When WHfO4 (tungsten hafnium oxide) [#44] is calculated with GGA-PBEsol, the volume is 20 Å³ per atom.
When SnGe4C [I-4m2] is calculated with PET-OMAD-S (machine-learned potential), the formation energy is 0.5 eV/atom.
When ZrInZn2 intermetallic [#123] is calculated with LDA, the electronic DOS in a window of about ±0.2 eV centered on the Fermi energy is 0.358 states/eV per atom.
We ran rev-vdW-DF2 on PbSi3Ge4 [#160] and found that its volume is 25 Å³ per atom.
We ran GAM on WGeSi [Fdd2] and found that its volume is 14 Å³ per atom.
We ran GGA-PBEsol on NbV2 intermetallic [#227] and found that its incompressibility is 199 GPa.
When TlSnGaF6 (thallium tin gallium fluoride) [#143] is calculated with PET-MAD-S 1.6 (machine-learned potential), the volume is 17 Å³ per atom.
We ran r2SCAN-L on ZrNi6Al intermetallic [#123] (under biaxial strain of +1.5% in the (110) plane) and found that its calculated VBM–CBM gap is 0.0 eV.
We ran GGA-PBEsol on Eu4SSe2Te [Cmmm] and found that its mass density is 7.063 g cm⁻³, its mean NN distance is 2.952 angstrom, its unit-cell edge length a is 8.526 angstrom, its lattice constant b is 12.03 angstrom, its length of lattice vector c is 4.242 angstrom and its Eu-site bond length averaged over the 6 nearest neighbours is 3.009 angstrom.
When Zr3NbZn2 [P4/mmm] is calculated with r2SCAN-L, the volume is 19 Å³ per atom.
We ran r²SCAN on Gd3Na2InS6 (gadolinium sodium indium sulfide) [#12] and found that its net magnetization is 1.8 Bohr magnetons per atom.
When Li2AcBS4 [I-42m] is calculated with GGA-PBEsol, the volume is 18 Å³ per atom.